First-principles data

Task: estimate the harmonic transition-state theory on rev-vdW-DF2 result for the reaction RuCp2* → Ru(Cp)* + (Cp)* on Ru(0001) precovered with 7.5 CO per nm² (periodic surface cell of 1.59 square nanometres) (remark: this method missed its lab check on clean surfaces' barriers; DFT didn't follow the whole path; may be too fast, as any rise to the separated fragments isn't counted).
Answer: log10 k_f(200 °C) in s⁻¹ 0.5, log10 k_f(300 °C) in s⁻¹ 2.7 and log10 k_f(400 °C) in s⁻¹ 4.2

Task: estimate the harmonic transition-state theory on RPBE//rev-vdW-DF2 result for the dissociation of adsorbed SiH₂Cl into adsorbed SiH₂ and Cl on the Si/Ti-terminated Ti₅Si₃(0001) surface (remark: the program warned about an electronic state; the barrier may be too low, as DFT didn't follow the whole path).
Answer: log10 k_f(200 °C) in s⁻¹ 7.1, log10 k_f(300 °C) in s⁻¹ 8.1, log10 k_f(400 °C) in s⁻¹ 8.8 and common logarithm of the rate constant of the back reaction in s⁻¹ per site, at 300 °C and unit coverages 1.0

Q: What does harmonic transition-state theory on optB88-vdW//rev-vdW-DF2 give for CH₃OH(ads) → CH₃O(ads) + H(ads) on Al/Cu-terminated η2-CuAl(001) in the b < c < a axis setting (remark: the same calculation in rev-vdW-DF2 missed its lab check on barriers)?
A: The log10 k_f(200 °C) in s⁻¹ is 10.5, the log10 k_f(300 °C) in s⁻¹ is 10.9, the log10 k_f(400 °C) in s⁻¹ is 11.1, the common logarithm of the rate constant of the back reaction in s⁻¹ per site, at 300 °C and unit coverages is 1.6 and the log10 of the probability of reaction per surface impingement from the gas at 300 °C is 0.0.

Q: What does harmonic transition-state theory on r2SCAN+rVV10//rev-vdW-DF2 give for the reaction Al(N(CH3)2)2(Cp)* → Al(N(CH3)2)2* + (Cp)* on Al/Ru-terminated RuAl(110) (remark: the same calculation in rev-vdW-DF2 missed its lab check on barriers; an adsorbate's ring lies on the surface, and has nearly left its metal; the slab's lower magnetic state isn't used)?
A: The log10 k_f(200 °C) in s⁻¹ is 6.8, the log10 k_f(300 °C) in s⁻¹ is 8.1 and the log10 k_f(400 °C) in s⁻¹ is 9.1.

Q: What does harmonic transition-state theory on RPBE//rev-vdW-DF2 give for the elementary step Co(CH₂CHCH₂)(CO)₃* ⟶ Co(CO)₃* + CH₂CHCH₂* on CoSi₂(111) (Si termination) precovered with 2.7 N(CH₃)₂/nm² (periodic surface cell of 1.49 square nanometres) (remark: the path may rise further; a lower path may have been missed; only an estimate, as no saddle converged; may be too fast, as any rise to the separated fragments isn't counted; the reactant is unbound in this method, so this means little)?
A: The log10 k_f(200 °C) in s⁻¹ is -1.2, the log10 k_f(300 °C) in s⁻¹ is 1.3 and the log10 k_f(400 °C) in s⁻¹ is 3.0.

Task: estimate the harmonic transition-state theory on optB88-vdW//rev-vdW-DF2 result for the reaction PtF* + H* → Pt* + HF* on Pt(111) (remark: the same calculation in rev-vdW-DF2 missed its lab check on barriers; the saddle is only one stage's, and another may be higher; DFT didn't follow the whole path).
Answer: log10 k_fwd (s⁻¹ per site, unit coverages) at 200 °C 7.4, log10 k_fwd (s⁻¹ per site, unit coverages) at 300 °C 8.2, log10 k_fwd (s⁻¹ per site, unit coverages) at 400 °C 8.8 and common logarithm of the rate constant of the back reaction in s⁻¹ per site, at 300 °C and unit coverages 10.5

Q: What does harmonic transition-state theory on r2SCAN+rVV10//rev-vdW-DF2 give for the splitting of surface-bound WCl₅ into adsorbed WCl₄ and one chlorine adatom on the silicon-terminated (112) face of tetragonal WSi₂ precovered with 5.6 iodine atoms per square nanometer (periodic surface cell of 1.24 square nanometres) (remark: the same calculation in rev-vdW-DF2 missed its lab check on clean surfaces' barriers; the surface itself rearranges; the layer rearranges into a higher form than its reference, and a lower one may exist; the layer has a lower arrangement that the search missed; may include a further rebuilding of the surface; may be too fast, as any rise to the separated fragments isn't counted)?
A: The log10 k_f(200 °C) in s⁻¹ is 9.4, the log10 k_f(300 °C) in s⁻¹ is 9.9 and the log10 k_f(400 °C) in s⁻¹ is 10.3.

Q: What does harmonic transition-state theory on RPBE//rev-vdW-DF2 give for the surface reaction SiH₄* → SiH₃* + H* over Mo(110) in the presence of 1.7 adsorbed acac groups per nm² (1.75 nm² cell, acac: acetylacetonate) (remark: the layer rearranges into a higher form than its reference, and a lower one may exist; an adsorbed state may be short-lived; it may split as it lands; the search may have missed a lower arrangement of the layer; no saddle, as the path falls straight to the products)?
A: The log10 k_f(200 °C) in s⁻¹ is 13.0, the log10 k_f(300 °C) in s⁻¹ is 13.0 and the log10 k_f(400 °C) in s⁻¹ is 13.0.

Q: What does harmonic transition-state theory on optB88-vdW//rev-vdW-DF2 give for the dissociation of adsorbed SiHI₂ into adsorbed SiI₂ and H on Si/Ti-terminated C54 TiSi₂(131) (a < b < c setting) (remark: the same calculation in rev-vdW-DF2 missed its lab check on barriers; a lower path, on which other bonds change too, may exist)?
A: The log10 k_f(200 °C) in s⁻¹ is 1.6, the log10 k_f(300 °C) in s⁻¹ is 3.7, the log10 k_f(400 °C) in s⁻¹ is 5.2 and the common logarithm of the rate constant of the back reaction in s⁻¹ per site, at 300 °C and unit coverages is 7.8.

Task: estimate the harmonic transition-state theory on rev-vdW-DF2 result for the reaction (Cp)* → cyclo[CCHCHCHCH]* + H* on Al-terminated D023-ZrAl3(110) (remark: this method missed its lab check on barriers).
Answer: log10 k_f(200 °C) in s⁻¹ 1.5, log10 k_f(300 °C) in s⁻¹ 3.5, log10 k_f(400 °C) in s⁻¹ 4.9 and common logarithm of the rate constant of the back reaction in s⁻¹ per site, at 300 °C and unit coverages 4.9

Task: estimate the harmonic transition-state theory on rev-vdW-DF2 result for the reaction Ir(C2H4)(Cp)* → Ir(C2H4)* + (Cp)* on Ir(111) (remark: this method missed its lab check on barriers; an adsorbate's ring lies on the surface, and has nearly left its metal).
Answer: log10 k_f(200 °C) in s⁻¹ 9.5, log10 k_f(300 °C) in s⁻¹ 10.2 and log10 k_f(400 °C) in s⁻¹ 10.6

Task: estimate the harmonic transition-state theory on optB88-vdW//rev-vdW-DF2 result for the reaction Rh(EtCp)(cod)* + O* → Rh(EtCp)* + cyclo[CH(O)CH2CH2CHCHCH2CH2CH]* on Rh(111) precovered with 7.6 O per nm² (1.57 nm² cell, cod: 1,5-cyclooctadiene) (remark: the same calculation in rev-vdW-DF2 missed its lab check on clean surfaces' barriers; includes a transfer of charge that depends on the cell, and is probably overstated; the layer has a lower arrangement that the search missed; the barrier may be too high, as the path starts above the reactants' lowest state; the layer rearranges into a higher form than its reference, and a lower one may exist; the search may have missed a lower arrangement of the layer; only an estimate, as no saddle converged; may be too fast, as any rise to the separated fragments isn't counted).
Answer: log10 k_fwd (s⁻¹ per site, unit coverages) at 200 °C -12.2, log10 k_fwd (s⁻¹ per site, unit coverages) at 300 °C -7.9 and log10 k_fwd (s⁻¹ per site, unit coverages) at 400 °C -4.8

Q: What does harmonic transition-state theory on r2SCAN+rVV10//rev-vdW-DF2 give for the cleavage of SiH₃Cl* into SiH₃* and Cl* on the (111) face of Ni/Si-terminated NiSi predosed with 1.9 Me-amd per square nanometre (1.54 nm² cell, Me-amd: N,N'-dimethylacetamidinate) (remark: the same calculation in rev-vdW-DF2 missed its lab check on clean surfaces' barriers; an adsorbed state may be short-lived; the saddle has no imaginary mode on a rigid slab; the layer rearranges into a higher form than its reference, and a lower one may exist; the search may have missed a lower arrangement of the layer; a lower path, on which other bonds change too, may exist; the barrier may be too low, as DFT didn't follow the whole path; getting through the layer probably has a higher barrier)?
A: The log10 k_f(200 °C) in s⁻¹ is 7.3, the log10 k_f(300 °C) in s⁻¹ is 8.0 and the log10 k_f(400 °C) in s⁻¹ is 8.4.

Task: estimate the harmonic transition-state theory on optB88-vdW//rev-vdW-DF2 result for the reaction Cu(hfac)(vtms)* → Cu(vtms)* + hfac* on Al-terminated θ-CuAl2(001) precovered with 1.6 hfac per nm² (1.83 nm² cell, hfac: hexafluoroacetylacetonate, vtms: vinyltrimethylsilane, SiC5H12) (remark: the same calculation in rev-vdW-DF2 missed its lab check on clean surfaces' barriers; the surface itself rearranges; the layer rearranges into a higher form than its reference, and a lower one may exist; may be too fast, as any rise to the separated fragments isn't counted).
Answer: log10 k_f(200 °C) in s⁻¹ 2.7, log10 k_f(300 °C) in s⁻¹ 4.5 and log10 k_f(400 °C) in s⁻¹ 5.8

Q: What does harmonic transition-state theory on optB88-vdW//rev-vdW-DF2 give for Al(CH₃CH(CH₂)CH₃)2F → Al(CH₃CH(CH₂)CH₃)F + CH₃CH(CH₂)CH₃ (all species adsorbed, Ni₂Al₃(101̄1), Al termination) (remark: the same calculation in rev-vdW-DF2 missed its lab check on barriers)?
A: The log10 k_f(200 °C) in s⁻¹ is 5.9, the log10 k_f(300 °C) in s⁻¹ is 7.0, the log10 k_f(400 °C) in s⁻¹ is 7.8, the common logarithm of the rate constant of the back reaction in s⁻¹ per site, at 300 °C and unit coverages is 5.6 and the log10 of the probability of reaction per surface impingement from the gas at 300 °C is 0.0.

Q: What does harmonic transition-state theory on rev-vdW-DF2 give for H loss from adsorbed Si₃H₈ to give SiH₃SiH₂SiH₂* and H* on the Co/Si termination of CoSi(100) in the presence of preadsorbed Si (13.7 atoms nm⁻²) (periodic surface cell of 1.17 square nanometres) (remark: this method missed its lab check on clean surfaces' barriers)?
A: The log10 k_f(200 °C) in s⁻¹ is 5.6, the log10 k_f(300 °C) in s⁻¹ is 6.7, the log10 k_f(400 °C) in s⁻¹ is 7.4, the common logarithm of the rate constant of the back reaction in s⁻¹ per site, at 300 °C and unit coverages is -1.3 and the log10 of the probability of reaction per surface impingement from the gas at 300 °C is -5.1.

Q: What does harmonic transition-state theory on RPBE//rev-vdW-DF2 give for dissociation of adsorbed SiCl₂CH₃ into adsorbed CH₃ and SiCl₂ on the (110) surface of tetragonal MoSi₂, Mo/Si-terminated?
A: The log10 k_f(200 °C) in s⁻¹ is -0.6, the log10 k_f(300 °C) in s⁻¹ is 1.7, the log10 k_f(400 °C) in s⁻¹ is 3.4 and the common logarithm of the rate constant of the back reaction in s⁻¹ per site, at 300 °C and unit coverages is 7.0.

Q: What does harmonic transition-state theory on optB88-vdW//rev-vdW-DF2 give for NiI* → Ni* + I* on Al-terminated NiAl(100) (remark: the same calculation in rev-vdW-DF2 missed its lab check on barriers)?
A: The log10 k_f(200 °C) in s⁻¹ is 9.5, the log10 k_f(300 °C) in s⁻¹ is 10.0, the log10 k_f(400 °C) in s⁻¹ is 10.3 and the common logarithm of the rate constant of the back reaction in s⁻¹ per site, at 300 °C and unit coverages is 10.7.

Task: estimate the harmonic transition-state theory on rev-vdW-DF2 result for the reaction Si2Cl6* → 2 SiCl3* on Si-terminated IrSi(011) (axes b < a < c) precovered with 19.1 Ir per nm² (periodic surface cell of 1.57 square nanometres) (remark: this method missed its lab check on clean surfaces' barriers; the surface itself rearranges; DFT didn't follow the whole path; the saddle is mainly another motion than the bond's breaking; may be too fast, as any rise to the separated fragments isn't counted).
Answer: log10 k_f(200 °C) in s⁻¹ 5.5, log10 k_f(300 °C) in s⁻¹ 6.7 and log10 k_f(400 °C) in s⁻¹ 7.6

Q: What does harmonic transition-state theory on rev-vdW-DF2 give for the reaction HfCpNCl* → HfCpCl* + N* on Hf/N-terminated HfN(100) (remark: this method missed its lab check on barriers)?
A: The log10 k_f(200 °C) in s⁻¹ is -15.0, the log10 k_f(300 °C) in s⁻¹ is -10.1, the log10 k_f(400 °C) in s⁻¹ is -6.7 and the common logarithm of the rate constant of the back reaction in s⁻¹ per site, at 300 °C and unit coverages is 8.5.

Q: What does harmonic transition-state theory on RPBE//rev-vdW-DF2 give for the dissociation of adsorbed SiH₂I₂ into adsorbed SiHI₂ and H on the I-covered, Si-terminated Mo₃Si(110) surface (5.9 I nm⁻²) (periodic surface cell of 1.35 square nanometres) (remark: the layer rearranges into a higher form than its reference, and a lower one may exist; the reactant is unbound in this method, so this means little)?
A: The log10 k_f(200 °C) in s⁻¹ is -9.6, the log10 k_f(300 °C) in s⁻¹ is -5.9 and the log10 k_f(400 °C) in s⁻¹ is -3.2.

Q: What does harmonic transition-state theory on r2SCAN+rVV10//rev-vdW-DF2 give for the surface reaction Ta(CO)₂* → Ta(CO)* + CO* on the N termination of ε-phase TaN(101̄1) (remark: the same calculation in rev-vdW-DF2 missed its lab check on barriers)?
A: The log10 k_f(200 °C) in s⁻¹ is 2.8, the log10 k_f(300 °C) in s⁻¹ is 4.7 and the log10 k_f(400 °C) in s⁻¹ is 6.0.

Task: estimate the harmonic transition-state theory on optB88-vdW//rev-vdW-DF2 result for the dissociation of adsorbed SiCl₂N(CH₃)₂ into adsorbed N(CH₃)₂ and SiCl₂ on the Si-terminated Mo₅Si₃(110) surface (remark: the same calculation in rev-vdW-DF2 missed its lab check on barriers).
Answer: log10 k_f(200 °C) in s⁻¹ 7.6, log10 k_f(300 °C) in s⁻¹ 8.7, log10 k_f(400 °C) in s⁻¹ 9.5 and common logarithm of the rate constant of the back reaction in s⁻¹ per site, at 300 °C and unit coverages 3.2

Task: estimate the harmonic transition-state theory on r2SCAN+rVV10//rev-vdW-DF2 result for the reaction AlCl3* → AlCl2* + Cl* on Al-terminated γ-TiAl(110) precovered with 17.5 Al per nm² (periodic surface cell of 1.37 square nanometres) (remark: the same calculation in rev-vdW-DF2 missed its lab check on clean surfaces' barriers; the slab's lower magnetic state isn't used; may be too fast, as any rise to the separated fragments isn't counted).
Answer: log10 k_f(200 °C) in s⁻¹ 10.3, log10 k_f(300 °C) in s⁻¹ 10.8, log10 k_f(400 °C) in s⁻¹ 11.1 and log10 of the probability of reaction per surface impingement from the gas at 300 °C 0.0